DFT results

We ran PBE0 on the sulfur-tungsten pair (S_O–W_Hf) in monoclinic hafnium oxide (remark: some electrons of S_O–W_Hf(-4) may be the host's own; some electrons of W_Hf(-3) may be the host's own; a level of S_O–W_Hf may be missing) and found that its complex binding energy (positive means attraction) for S_O′ + W_Hf′′′ → (S_O-W_Hf)′′′′ is 1.48 eV.